compound  symmetry  system  theory  formation energy [eV/atom]
rhombohedral SnCu2Br6  R-3  nanosheet, 1-layer-thick film  r²SCAN+D3(BJ)  -0.68